Simulation summary

formula & space group & system & functional & remark & principal ⁶⁷Zn hyperfine value (smallest in size) [MHz] & principal ⁶⁷Zn hyperfine value (middle in size) [MHz] & principal ⁶⁷Zn hyperfine value (largest in size) [MHz] \\
\hline
zinc oxide (ZnO) & - & Zn monovacancy paired with Si on the Zn site, charge +1, spin 1/2, about C1 symmetry, nucleus: Zn with 4 O at 1.94 to 2.00 Å, 2.0 Å from the atom with the most spin, the lower in isotropic coupling's size of 2 such & HSE06 & the isotropic part lacks core polarization & -15.4 & -16.6 & -20.9 \\
IGZO (InGaZnO$_{4}$) & P2/m, No. 10 & Zn antisite on the Ga site paired with Al on the Ga site, Ga and Zn ordered in rows, charge 0, spin 1/2, about Cs symmetry, nucleus: Zn with 4 O at 1.94 to 1.99 Å, part of the defect, 2.54 Å from the atom with the most spin & HSE06 & the isotropic part lacks core polarization & -14.7 & -19.4 & -20.7 \\